Calculated properties

PET-MAD-S 1.6 (machine-learned potential) gives HfZr2Pt3 [Immm] a K_0 of 167 GPa.
PET-OMat-S (machine-learned potential) predicts that Hf4Ga2BC [R3m] (SL with (m, n) = (1, 1)) has a K_0 of 118 GPa.
EAM (force field) predicts that Ta2WFe [P4/mmm] has a K_0 of 184 GPa.
GGA-PBEsol predicts that ordered Sn0.5Ge0.5O2 [Cmmm] (SL with (m, n) = (1, 1)) has a K_0 of 210 GPa.